Simulation summary

1. pristine Co(0001), surface Co atom (bonded to 9 Co, and to Cl of the adsorbate; 0.1 Å above the adsorbate-free surface's top heavy atom; one of 4 alike) beside intact adsorbed MoOCl4, coverage 1.19 × 10¹⁴ cm⁻²: RPBE ΔSCF on r2SCAN+rVV10 geometries (remark: its lab check passed, but had no case like this; at best metastable, as a reacted form is lower; about the mean of a spin-split line) Co 2p3/2 core-level shift with respect to the substrate line -0.22 eV